Computed values

PBEsol on rescaled r2SCAN geometries run on CoSi2 (Fm-3m, cubic), cleavage along a (111) plane doped with Mn at Co sites, fluorite-type structure, 2.05 Mn per nm² or 1 per 4 primitive cells of the plane, neutral cell, cut between atomic planes 1.53 Å apart, with Si outermost on both sides (remark: not checked against measurements) finished: change in the rigid work of separation per Mn atom (from the pure crystal's) = -0.23 eV, peak traction (in rigid separation, estimated at r2SCAN's peak opening) = 28.9 GPa, relative change in the peak traction (from the pure crystal's, estimated at r2SCAN's peak opening) = -1.0 %